Relaxed structures from a DFT study of the reaction Bi (adatom) + Si (top layer) → Bi (top layer) + Si (adatom) (incorporation of an adatom) on clean Si(001)-2×1, strained by −3.0% in its plane

They can include metastable forms and reference structures, such as a clean host or a free molecule. Learned potentials proposed many of the starting structures, and made any amorphous part.

A slab (BiH32Si112, net moment 1 μB), relaxed in r2SCAN+rVV10 with the first 64 atoms held:
145
Lattice="14.9135 0 0 0 14.9135 0 0 0 25" pbc="T T F"
H 1.864 0.753 6
H 5.593 0.753 6
H 9.321 0.753 6
H 13.049 0.753 6
H 1.864 2.975 6
H 5.593 2.975 6
H 9.321 2.975 6
H 13.049 2.975 6
H 1.864 4.482 6
H 5.593 4.482 6
H 9.321 4.482 6
H 13.049 4.482 6
H 1.864 6.704 6
H 5.593 6.704 6
H 9.321 6.704 6
H 13.049 6.704 6
H 1.864 8.21 6
H 5.593 8.21 6
H 9.321 8.21 6
H 13.049 8.21 6
H 1.864 10.432 6
H 5.593 10.432 6
H 9.321 10.432 6
H 13.049 10.432 6
H 1.864 11.938 6
H 5.593 11.938 6
H 9.321 11.938 6
H 13.049 11.938 6
H 1.864 14.16 6
H 5.593 14.16 6
H 9.321 14.16 6
H 13.049 14.16 6
Si 1.864 1.864 6.993
Si 5.593 1.864 6.993
Si 9.321 1.864 6.993
Si 13.049 1.864 6.993
Si 1.864 5.593 6.993
Si 5.593 5.593 6.993
Si 9.321 5.593 6.993
Si 13.049 5.593 6.993
Si 1.864 9.321 6.993
Si 5.593 9.321 6.993
Si 9.321 9.321 6.993
Si 13.049 9.321 6.993
Si 1.864 13.049 6.993
Si 5.593 13.049 6.993
Si 9.321 13.049 6.993
Si 13.049 13.049 6.993
Si 0 1.864 8.38
Si 3.728 1.864 8.38
Si 7.457 1.864 8.38
Si 11.185 1.864 8.38
Si 0 5.593 8.38
Si 3.728 5.593 8.38
Si 7.457 5.593 8.38
Si 11.185 5.593 8.38
Si 0 9.321 8.38
Si 3.728 9.321 8.38
Si 7.457 9.321 8.38
Si 11.185 9.321 8.38
Si 0 13.049 8.38
Si 3.728 13.049 8.38
Si 7.457 13.049 8.38
Si 11.185 13.049 8.38
Si -0.001 7.467 9.749
Si 7.45 0.005 9.775
Si 11.24 0.003 9.777
Si 14.88 0.002 9.775
Si 3.74 3.726 9.76
Si 7.404 3.727 9.771
Si 11.194 3.729 9.766
Si 14.87 3.717 9.751
Si 3.784 7.46 9.764
Si 7.434 7.461 9.768
Si 11.238 7.457 9.762
Si 3.751 11.187 9.764
Si 7.417 11.178 9.787
Si 11.199 11.182 9.774
Si 14.847 11.182 9.775
Si 3.781 14.912 9.763
Si 1.88 0.001 11.061
Si 9.351 0.029 11.099
Si 1.841 3.729 11.067
Si 9.296 3.737 11.089
Si 1.887 7.456 11.067
Si 9.341 7.47 11.071
Si 1.844 11.187 11.06
Si 9.316 11.157 11.115
Si 5.558 3.72 11.227
Si 13.041 3.687 11.198
Si 5.608 7.47 11.239
Si 13.092 7.489 11.196
Si 5.567 11.186 11.245
Si 5.613 14.903 11.229
Si 13.062 0.007 11.268
Si 13.011 11.181 11.257
Si 1.862 1.863 12.427
Si 1.827 5.593 12.432
Si 9.232 5.616 12.428
Si 1.864 9.325 12.424
Si 1.862 13.051 12.424
Si 9.327 13.056 12.435
Si 9.38 1.899 12.484
Si 13.111 5.591 12.527
Si 9.326 9.283 12.5
Si 5.564 1.851 12.649
Si 5.528 5.588 12.635
Si 13.03 1.874 12.709
Si 5.591 9.331 12.683
Si 13.042 9.307 12.689
Si 13.042 13.045 12.688
Si 5.592 13.053 12.675
Si 11.143 5.588 13.733
Si 7.519 1.875 13.932
Si 7.461 5.585 13.92
Si 3.636 1.736 13.98
Si 0.086 1.983 13.975
Si 0.034 5.474 13.981
Si 3.608 5.705 13.966
Si 3.637 9.196 13.978
Si 0.088 9.441 13.97
Si 7.544 9.421 13.977
Si 0.087 12.93 13.977
Si 7.546 12.952 13.975
Si 11.09 13.149 13.995
Si 3.638 13.162 13.974
Si 11.103 1.847 14.078
Si 11.123 9.184 14.065
Si 0.989 0.001 14.722
Si 2.721 3.718 14.71
Si 0.959 7.446 14.717
Si 2.735 11.179 14.72
Si 8.5 14.885 14.748
Si 10.156 11.175 14.77
Si 8.131 3.744 15.13
Si 10.501 3.829 15.232
Si 10.483 7.283 15.307
Si 10.693 0.004 15.528
Si 0.513 3.731 15.507
Si 3.17 7.445 15.51
Si 0.532 11.183 15.514
Si 7.943 11.195 15.479
Si 3.193 14.904 15.515
Bi 7.787 7.465 15.762
Si 11.885 5.553 16.04

A slab (BiH32Si112, net moment 1 μB), relaxed in r2SCAN+rVV10 with the first 64 atoms held:
145
Lattice="14.9135 0 0 0 14.9135 0 0 0 25" pbc="T T F"
H 1.864 0.753 6
H 5.593 0.753 6
H 9.321 0.753 6
H 13.049 0.753 6
H 1.864 2.975 6
H 5.593 2.975 6
H 9.321 2.975 6
H 13.049 2.975 6
H 1.864 4.482 6
H 5.593 4.482 6
H 9.321 4.482 6
H 13.049 4.482 6
H 1.864 6.704 6
H 5.593 6.704 6
H 9.321 6.704 6
H 13.049 6.704 6
H 1.864 8.21 6
H 5.593 8.21 6
H 9.321 8.21 6
H 13.049 8.21 6
H 1.864 10.432 6
H 5.593 10.432 6
H 9.321 10.432 6
H 13.049 10.432 6
H 1.864 11.938 6
H 5.593 11.938 6
H 9.321 11.938 6
H 13.049 11.938 6
H 1.864 14.16 6
H 5.593 14.16 6
H 9.321 14.16 6
H 13.049 14.16 6
Si 1.864 1.864 6.993
Si 5.593 1.864 6.993
Si 9.321 1.864 6.993
Si 13.049 1.864 6.993
Si 1.864 5.593 6.993
Si 5.593 5.593 6.993
Si 9.321 5.593 6.993
Si 13.049 5.593 6.993
Si 1.864 9.321 6.993
Si 5.593 9.321 6.993
Si 9.321 9.321 6.993
Si 13.049 9.321 6.993
Si 1.864 13.049 6.993
Si 5.593 13.049 6.993
Si 9.321 13.049 6.993
Si 13.049 13.049 6.993
Si 0 1.864 8.38
Si 3.728 1.864 8.38
Si 7.457 1.864 8.38
Si 11.185 1.864 8.38
Si 0 5.593 8.38
Si 3.728 5.593 8.38
Si 7.457 5.593 8.38
Si 11.185 5.593 8.38
Si 0 9.321 8.38
Si 3.728 9.321 8.38
Si 7.457 9.321 8.38
Si 11.185 9.321 8.38
Si 0 13.049 8.38
Si 3.728 13.049 8.38
Si 7.457 13.049 8.38
Si 11.185 13.049 8.38
Si 3.731 3.739 9.748
Si 3.762 14.906 9.742
Si 14.904 -0.001 9.754
Si 7.417 3.732 9.772
Si 11.2 3.733 9.769
Si 14.858 3.731 9.763
Si 11.232 7.449 9.784
Si 3.79 7.454 9.766
Si 7.448 7.451 9.784
Si 14.899 7.457 9.757
Si 3.764 11.192 9.775
Si 7.415 11.186 9.785
Si 11.186 11.189 9.784
Si 14.856 11.186 9.766
Si 7.441 14.909 9.764
Si 11.243 14.909 9.77
Si 1.884 0.004 11.065
Si 1.842 3.73 11.066
Si 9.311 3.731 11.099
Si 9.343 7.409 11.123
Si 1.887 7.46 11.058
Si 1.848 11.19 11.06
Si 9.295 11.17 11.132
Si 9.343 14.871 11.078
Si 13.095 -0.001 11.22
Si 13.029 3.736 11.228
Si 5.551 3.775 11.194
Si 5.615 7.459 11.245
Si 13.087 7.457 11.23
Si 13.023 11.187 11.235
Si 5.585 14.898 11.183
Si 5.586 11.214 11.266
Si 9.397 1.835 12.41
Si 1.889 1.867 12.43
Si 1.858 5.599 12.423
Si 1.862 9.325 12.419
Si 1.865 13.052 12.426
Si 5.515 1.877 12.525
Si 9.292 5.545 12.544
Si 9.323 9.284 12.479
Si 9.299 13.036 12.517
Si 13.097 1.864 12.633
Si 5.58 5.596 12.685
Si 13.06 5.597 12.659
Si 5.569 9.33 12.663
Si 13.058 9.318 12.654
Si 5.593 13.101 12.695
Si 13.068 13.058 12.653
Si 7.481 1.867 13.722
Si 11.173 1.71 13.938
Si 7.517 9.319 13.942
Si 3.68 1.761 13.976
Si 0.108 1.974 13.963
Si 0.087 5.468 13.975
Si 7.494 5.55 14.043
Si 3.629 5.73 13.972
Si 11.15 5.766 14.013
Si 3.631 9.213 13.972
Si 11.135 9.153 13.982
Si 0.086 9.433 13.964
Si 0.09 12.93 13.974
Si 3.637 13.194 13.982
Si 11.15 13.236 13.98
Si 7.517 13.256 14.055
Si 2.755 3.735 14.708
Si 10.373 3.725 14.657
Si 0.984 7.452 14.72
Si 2.74 11.204 14.713
Si 10.398 11.201 14.685
Si 1.006 14.908 14.713
Si 8.115 11.254 15.054
Si 8.374 0.19 15.236
Si 8.101 3.615 15.224
Si 3.213 0.025 15.517
Si 10.756 0.042 15.545
Si 0.55 3.716 15.504
Si 3.189 7.47 15.517
Si 0.535 11.179 15.501
Si 10.8 7.468 15.59
Bi 7.978 7.481 15.82
Si 6.865 1.778 16.042

A slab (BiH32Si112, net moment 1 μB), relaxed in r2SCAN+rVV10 with the first 64 atoms held:
145
Lattice="14.9135 0 0 0 14.9135 0 0 0 25" pbc="T T F"
H 1.864 0.753 6
H 5.593 0.753 6
H 9.321 0.753 6
H 13.049 0.753 6
H 1.864 2.975 6
H 5.593 2.975 6
H 9.321 2.975 6
H 13.049 2.975 6
H 1.864 4.482 6
H 5.593 4.482 6
H 9.321 4.482 6
H 13.049 4.482 6
H 1.864 6.704 6
H 5.593 6.704 6
H 9.321 6.704 6
H 13.049 6.704 6
H 1.864 8.21 6
H 5.593 8.21 6
H 9.321 8.21 6
H 13.049 8.21 6
H 1.864 10.432 6
H 5.593 10.432 6
H 9.321 10.432 6
H 13.049 10.432 6
H 1.864 11.938 6
H 5.593 11.938 6
H 9.321 11.938 6
H 13.049 11.938 6
H 1.864 14.16 6
H 5.593 14.16 6
H 9.321 14.16 6
H 13.049 14.16 6
Si 1.864 1.864 6.993
Si 5.593 1.864 6.993
Si 9.321 1.864 6.993
Si 13.049 1.864 6.993
Si 1.864 5.593 6.993
Si 5.593 5.593 6.993
Si 9.321 5.593 6.993
Si 13.049 5.593 6.993
Si 1.864 9.321 6.993
Si 5.593 9.321 6.993
Si 9.321 9.321 6.993
Si 13.049 9.321 6.993
Si 1.864 13.049 6.993
Si 5.593 13.049 6.993
Si 9.321 13.049 6.993
Si 13.049 13.049 6.993
Si 0 1.864 8.38
Si 3.728 1.864 8.38
Si 7.457 1.864 8.38
Si 11.185 1.864 8.38
Si 0 5.593 8.38
Si 3.728 5.593 8.38
Si 7.457 5.593 8.38
Si 11.185 5.593 8.38
Si 0 9.321 8.38
Si 3.728 9.321 8.38
Si 7.457 9.321 8.38
Si 11.185 9.321 8.38
Si 0 13.049 8.38
Si 3.728 13.049 8.38
Si 7.457 13.049 8.38
Si 11.185 13.049 8.38
Si 3.762 0.008 9.743
Si 3.731 11.174 9.748
Si 7.441 0.004 9.764
Si 11.243 0.004 9.77
Si 14.904 0.001 9.754
Si 3.764 3.722 9.775
Si 7.415 3.728 9.785
Si 11.186 3.725 9.784
Si 14.856 3.728 9.765
Si 3.79 7.459 9.766
Si 7.448 7.462 9.784
Si 11.231 7.464 9.784
Si 14.898 7.457 9.758
Si 7.417 11.182 9.773
Si 11.2 11.181 9.769
Si 14.858 11.183 9.763
Si 9.343 0.038 11.078
Si 1.848 3.724 11.059
Si 9.295 3.741 11.132
Si 1.886 7.454 11.058
Si 9.342 7.501 11.123
Si 1.842 11.183 11.066
Si 9.311 11.18 11.099
Si 1.885 14.911 11.065
Si 5.586 0.016 11.184
Si 13.094 0.003 11.22
Si 13.023 3.729 11.235
Si 5.615 7.456 11.245
Si 13.086 7.458 11.23
Si 5.551 11.138 11.194
Si 13.028 11.18 11.228
Si 5.586 3.7 11.265
Si 1.865 1.862 12.427
Si 1.862 5.59 12.418
Si 1.858 9.315 12.425
Si 1.889 13.047 12.428
Si 9.398 13.075 12.413
Si 9.298 1.873 12.513
Si 9.324 5.625 12.482
Si 9.29 9.364 12.541
Si 5.514 13.037 12.525
Si 13.097 13.051 12.634
Si 5.594 1.814 12.695
Si 13.068 1.858 12.652
Si 5.568 5.585 12.663
Si 13.057 5.598 12.656
Si 5.58 9.319 12.686
Si 13.06 9.319 12.658
Si 7.48 13.045 13.722
Si 7.515 5.595 13.942
Si 11.175 13.212 13.942
Si 3.637 1.722 13.982
Si 11.148 1.686 13.977
Si 0.089 1.983 13.974
Si 0.087 5.48 13.963
Si 3.63 5.703 13.972
Si 11.136 5.769 13.986
Si 3.63 9.186 13.973
Si 11.148 9.156 14.009
Si 0.086 9.446 13.977
Si 7.495 9.365 14.044
Si 0.109 12.94 13.962
Si 3.678 13.156 13.975
Si 7.518 1.658 14.055
Si 1.006 0.006 14.713
Si 2.739 3.712 14.713
Si 10.398 3.722 14.685
Si 0.984 7.461 14.72
Si 2.756 11.181 14.709
Si 10.374 11.198 14.658
Si 8.114 3.66 15.056
Si 8.102 11.299 15.226
Si 8.374 14.723 15.235
Si 0.535 3.734 15.501
Si 3.19 7.446 15.517
Si 0.55 11.198 15.504
Si 3.213 14.891 15.518
Si 10.755 14.882 15.545
Si 10.8 7.457 15.591
Bi 7.978 7.432 15.82
Si 6.865 13.137 16.042

A slab (BiH32Si112, net moment 1 μB), relaxed in r2SCAN+rVV10 with the first 64 atoms held:
145
Lattice="14.9135 0 0 0 14.9135 0 0 0 25" pbc="T T F"
H 1.864 0.753 6
H 5.593 0.753 6
H 9.321 0.753 6
H 13.049 0.753 6
H 1.864 2.975 6
H 5.593 2.975 6
H 9.321 2.975 6
H 13.049 2.975 6
H 1.864 4.482 6
H 5.593 4.482 6
H 9.321 4.482 6
H 13.049 4.482 6
H 1.864 6.704 6
H 5.593 6.704 6
H 9.321 6.704 6
H 13.049 6.704 6
H 1.864 8.21 6
H 5.593 8.21 6
H 9.321 8.21 6
H 13.049 8.21 6
H 1.864 10.432 6
H 5.593 10.432 6
H 9.321 10.432 6
H 13.049 10.432 6
H 1.864 11.938 6
H 5.593 11.938 6
H 9.321 11.938 6
H 13.049 11.938 6
H 1.864 14.16 6
H 5.593 14.16 6
H 9.321 14.16 6
H 13.049 14.16 6
Si 1.864 1.864 6.993
Si 5.593 1.864 6.993
Si 9.321 1.864 6.993
Si 13.049 1.864 6.993
Si 1.864 5.593 6.993
Si 5.593 5.593 6.993
Si 9.321 5.593 6.993
Si 13.049 5.593 6.993
Si 1.864 9.321 6.993
Si 5.593 9.321 6.993
Si 9.321 9.321 6.993
Si 13.049 9.321 6.993
Si 1.864 13.049 6.993
Si 5.593 13.049 6.993
Si 9.321 13.049 6.993
Si 13.049 13.049 6.993
Si 0 1.864 8.38
Si 3.728 1.864 8.38
Si 7.457 1.864 8.38
Si 11.185 1.864 8.38
Si 0 5.593 8.38
Si 3.728 5.593 8.38
Si 7.457 5.593 8.38
Si 11.185 5.593 8.38
Si 0 9.321 8.38
Si 3.728 9.321 8.38
Si 7.457 9.321 8.38
Si 11.185 9.321 8.38
Si 0 13.049 8.38
Si 3.728 13.049 8.38
Si 7.457 13.049 8.38
Si 11.185 13.049 8.38
Si 14.878 7.445 9.749
Si 14.907 11.195 9.75
Si 3.75 0 9.766
Si 11.198 0 9.773
Si 14.846 -0.001 9.775
Si 3.782 3.724 9.763
Si 7.456 3.734 9.78
Si 11.234 3.731 9.782
Si 14.879 3.731 9.775
Si 3.746 7.455 9.76
Si 7.404 7.456 9.77
Si 11.215 7.457 9.753
Si 3.78 11.188 9.764
Si 7.432 11.189 9.768
Si 11.222 11.185 9.772
Si 7.41 14.908 9.785
Si 1.842 0 11.061
Si 1.881 3.727 11.061
Si 9.351 3.77 11.119
Si 1.848 7.456 11.066
Si 9.317 7.464 11.056
Si 1.882 11.183 11.067
Si 9.324 11.192 11.091
Si 9.311 14.904 11.104
Si 5.615 3.709 11.228
Si 5.56 7.447 11.231
Si 13.051 7.414 11.195
Si 5.605 11.196 11.235
Si 13.084 11.217 11.198
Si 5.564 14.907 11.249
Si 13.01 0 11.258
Si 13.061 3.737 11.268
Si 1.86 1.864 12.424
Si 1.865 5.589 12.426
Si 1.828 9.318 12.431
Si 9.234 9.311 12.423
Si 1.863 13.051 12.425
Si 9.318 1.876 12.452
Si 9.389 5.661 12.479
Si 13.113 9.314 12.525
Si 9.317 13.033 12.488
Si 5.566 5.571 12.644
Si 5.525 9.319 12.637
Si 5.593 1.858 12.68
Si 13.038 1.864 12.692
Si 13.031 5.605 12.708
Si 5.589 13.05 12.686
Si 13.044 13.041 12.688
Si 11.144 9.319 13.729
Si 7.537 5.591 13.893
Si 7.464 9.307 13.916
Si 0.086 1.745 13.979
Si 7.533 1.714 14.004
Si 3.636 1.974 13.974
Si 11.09 1.981 14.009
Si 3.639 5.464 13.98
Si 0.088 5.711 13.973
Si 0.035 9.201 13.977
Si 3.606 9.437 13.969
Si 3.632 12.92 13.981
Si 11.118 12.944 14.046
Si 7.539 13.14 13.994
Si 0.087 13.169 13.97
Si 11.104 5.61 14.082
Si 0.99 3.729 14.721
Si 8.479 3.667 14.719
Si 2.722 7.447 14.708
Si 0.955 11.174 14.716
Si 2.733 14.905 14.721
Si 10.155 0.009 14.779
Si 8.058 11.183 15.103
Si 10.57 7.59 15.27
Si 10.42 11.041 15.257
Si 3.194 3.718 15.515
Si 10.663 3.759 15.516
Si 0.514 7.459 15.506
Si 3.162 11.174 15.515
Si 0.529 14.911 15.515
Si 7.948 14.889 15.528
Bi 7.881 7.443 15.775
Si 11.89 9.383 16.035

A slab (BiH32Si112, net moment 1 μB), relaxed in r2SCAN+rVV10 with the first 64 atoms held:
145
Lattice="14.9135 0 0 0 14.9135 0 0 0 25" pbc="T T F"
H 1.864 0.753 6
H 5.593 0.753 6
H 9.321 0.753 6
H 13.049 0.753 6
H 1.864 2.975 6
H 5.593 2.975 6
H 9.321 2.975 6
H 13.049 2.975 6
H 1.864 4.482 6
H 5.593 4.482 6
H 9.321 4.482 6
H 13.049 4.482 6
H 1.864 6.704 6
H 5.593 6.704 6
H 9.321 6.704 6
H 13.049 6.704 6
H 1.864 8.21 6
H 5.593 8.21 6
H 9.321 8.21 6
H 13.049 8.21 6
H 1.864 10.432 6
H 5.593 10.432 6
H 9.321 10.432 6
H 13.049 10.432 6
H 1.864 11.938 6
H 5.593 11.938 6
H 9.321 11.938 6
H 13.049 11.938 6
H 1.864 14.16 6
H 5.593 14.16 6
H 9.321 14.16 6
H 13.049 14.16 6
Si 1.864 1.864 6.993
Si 5.593 1.864 6.993
Si 9.321 1.864 6.993
Si 13.049 1.864 6.993
Si 1.864 5.593 6.993
Si 5.593 5.593 6.993
Si 9.321 5.593 6.993
Si 13.049 5.593 6.993
Si 1.864 9.321 6.993
Si 5.593 9.321 6.993
Si 9.321 9.321 6.993
Si 13.049 9.321 6.993
Si 1.864 13.049 6.993
Si 5.593 13.049 6.993
Si 9.321 13.049 6.993
Si 13.049 13.049 6.993
Si 0 1.864 8.38
Si 3.728 1.864 8.38
Si 7.457 1.864 8.38
Si 11.185 1.864 8.38
Si 0 5.593 8.38
Si 3.728 5.593 8.38
Si 7.457 5.593 8.38
Si 11.185 5.593 8.38
Si 0 9.321 8.38
Si 3.728 9.321 8.38
Si 7.457 9.321 8.38
Si 11.185 9.321 8.38
Si 0 13.049 8.38
Si 3.728 13.049 8.38
Si 7.457 13.049 8.38
Si 11.185 13.049 8.38
Si 3.721 0.01 9.745
Si 3.775 11.177 9.75
Si 7.403 -0.001 9.765
Si 11.197 0.004 9.768
Si 14.851 0.001 9.764
Si 3.784 3.724 9.766
Si 7.442 3.724 9.775
Si 11.221 3.722 9.788
Si 14.889 3.729 9.758
Si 3.767 7.463 9.779
Si 7.412 7.46 9.78
Si 11.209 7.461 9.772
Si 14.859 7.455 9.769
Si 7.455 11.187 9.77
Si 11.24 11.182 9.778
Si 14.906 11.183 9.758
Si 1.878 3.734 11.057
Si 9.323 3.728 11.124
Si 1.851 7.462 11.063
Si 9.311 7.491 11.088
Si 1.892 11.185 11.065
Si 9.348 11.157 11.104
Si 1.835 14.912 11.067
Si 9.296 14.899 11.082
Si 5.54 0.036 11.188
Si 5.616 3.727 11.239
Si 13.077 3.729 11.235
Si 13.031 7.449 11.246
Si 5.604 11.159 11.197
Si 13.095 11.166 11.225
Si 13.022 14.909 11.235
Si 5.591 7.485 11.271
Si 1.849 1.871 12.417
Si 1.866 5.595 12.422
Si 9.356 5.631 12.44
Si 1.876 9.323 12.433
Si 1.896 13.049 12.431
Si 9.273 1.826 12.488
Si 9.333 9.318 12.507
Si 9.411 13.04 12.451
Si 5.523 13.062 12.532
Si 13.102 13.033 12.636
Si 5.563 1.859 12.673
Si 13.063 1.864 12.658
Si 5.576 5.59 12.661
Si 13.048 5.578 12.675
Si 13.055 9.315 12.667
Si 5.629 9.36 12.717
Si 7.483 13.073 13.747
Si 7.546 5.615 13.915
Si 0.086 1.736 13.982
Si 3.616 1.991 13.968
Si 11.118 1.961 13.967
Si 3.637 5.476 13.975
Si 11.097 5.507 13.979
Si 0.088 5.702 13.968
Si 0.089 9.194 13.972
Si 11.123 9.406 13.982
Si 3.656 9.454 13.981
Si 7.582 9.454 14.05
Si 11.207 12.831 13.981
Si 3.686 12.935 13.982
Si 0.115 13.148 13.963
Si 7.463 1.714 14.057
Si 0.989 3.722 14.719
Si 8.463 3.669 14.734
Si 2.749 7.469 14.717
Si 1.01 11.167 14.714
Si 10.395 14.833 14.687
Si 2.751 14.906 14.708
Si 10.685 7.457 15.159
Si 8.417 11.344 15.197
Si 8.133 14.762 15.318
Si 3.193 3.73 15.518
Si 10.665 3.717 15.477
Si 0.544 7.448 15.503
Si 10.787 11.144 15.544
Si 3.219 11.196 15.517
Si 0.547 14.893 15.505
Bi 8.022 7.457 15.806
Si 6.881 12.886 16.048

A slab (BiH32Si112, net moment 1 μB), relaxed in r2SCAN+rVV10 with the first 64 atoms held:
145
Lattice="14.9135 0 0 0 14.9135 0 0 0 25" pbc="T T F"
H 1.864 0.753 6
H 5.593 0.753 6
H 9.321 0.753 6
H 13.049 0.753 6
H 1.864 2.975 6
H 5.593 2.975 6
H 9.321 2.975 6
H 13.049 2.975 6
H 1.864 4.482 6
H 5.593 4.482 6
H 9.321 4.482 6
H 13.049 4.482 6
H 1.864 6.704 6
H 5.593 6.704 6
H 9.321 6.704 6
H 13.049 6.704 6
H 1.864 8.21 6
H 5.593 8.21 6
H 9.321 8.21 6
H 13.049 8.21 6
H 1.864 10.432 6
H 5.593 10.432 6
H 9.321 10.432 6
H 13.049 10.432 6
H 1.864 11.938 6
H 5.593 11.938 6
H 9.321 11.938 6
H 13.049 11.938 6
H 1.864 14.16 6
H 5.593 14.16 6
H 9.321 14.16 6
H 13.049 14.16 6
Si 1.864 1.864 6.993
Si 5.593 1.864 6.993
Si 9.321 1.864 6.993
Si 13.049 1.864 6.993
Si 1.864 5.593 6.993
Si 5.593 5.593 6.993
Si 9.321 5.593 6.993
Si 13.049 5.593 6.993
Si 1.864 9.321 6.993
Si 5.593 9.321 6.993
Si 9.321 9.321 6.993
Si 13.049 9.321 6.993
Si 1.864 13.049 6.993
Si 5.593 13.049 6.993
Si 9.321 13.049 6.993
Si 13.049 13.049 6.993
Si 0 1.864 8.38
Si 3.728 1.864 8.38
Si 7.457 1.864 8.38
Si 11.185 1.864 8.38
Si 0 5.593 8.38
Si 3.728 5.593 8.38
Si 7.457 5.593 8.38
Si 11.185 5.593 8.38
Si 0 9.321 8.38
Si 3.728 9.321 8.38
Si 7.457 9.321 8.38
Si 11.185 9.321 8.38
Si 0 13.049 8.38
Si 3.728 13.049 8.38
Si 7.457 13.049 8.38
Si 11.185 13.049 8.38
Si 3.769 -0.001 9.769
Si 7.414 0.005 9.771
Si 14.904 0 9.774
Si 3.736 3.729 9.764
Si 7.421 3.722 9.761
Si 11.185 3.727 9.765
Si 14.846 3.728 9.767
Si 3.782 7.459 9.761
Si 7.472 7.462 9.757
Si 11.246 7.457 9.766
Si 14.901 7.462 9.763
Si 3.752 11.18 9.775
Si 7.405 11.184 9.779
Si 11.199 11.187 9.766
Si 14.871 11.181 9.78
Si 11.241 14.912 9.764
Si 9.331 14.905 11.049
Si 1.887 0.013 11.1
Si 1.83 3.704 11.072
Si 9.298 3.758 11.101
Si 1.886 7.439 11.075
Si 9.363 7.444 11.088
Si 1.858 11.159 11.101
Si 9.306 11.162 11.088
Si 5.582 3.7 11.198
Si 13.002 3.715 11.225
Si 5.638 7.51 11.186
Si 13.08 7.472 11.228
Si 13.023 11.199 11.231
Si 13.076 14.902 11.233
Si 5.584 0.016 11.251
Si 5.568 11.191 11.256
Si 9.325 1.86 12.411
Si 1.774 5.574 12.43
Si 1.87 13.039 12.442
Si 9.322 13.051 12.425
Si 1.881 1.877 12.481
Si 5.638 5.613 12.515
Si 9.305 5.599 12.508
Si 1.905 9.272 12.481
Si 9.322 9.295 12.454
Si 13.006 5.595 12.621
Si 13.054 1.847 12.651
Si 5.501 1.88 12.691
Si 5.641 9.325 12.689
Si 13.031 9.342 12.652
Si 13.046 13.049 12.681
Si 5.584 13.066 12.678
Si 3.69 5.616 13.741
Si 11.107 1.728 13.945
Si 7.491 1.859 13.902
Si 7.472 5.632 13.944
Si 0.069 1.974 13.974
Si 14.903 5.387 13.96
Si 11.134 5.796 14.008
Si 3.713 9.219 14.028
Si 11.104 9.224 13.982
Si 0.062 9.439 13.964
Si 7.589 9.406 13.98
Si 0.09 12.929 13.98
Si 7.537 12.938 13.971
Si 3.645 13.198 13.999
Si 11.092 13.177 13.984
Si 3.587 1.906 14.084
Si 0.984 0.004 14.732
Si 10.36 3.764 14.687
Si 0.787 7.395 14.68
Si 10.164 11.198 14.707
Si 8.483 14.876 14.721
Si 2.763 11.205 14.756
Si 8.083 3.731 15.099
Si 2.804 3.861 15.192
Si 3.054 7.331 15.294
Si 3.179 0.045 15.511
Si 10.681 0.015 15.529
Si 0.429 3.706 15.538
Si 0.548 11.173 15.501
Si 7.961 11.189 15.475
Si 10.767 7.512 15.553
Bi 7.941 7.481 15.786
Si 4.294 5.449 16.053
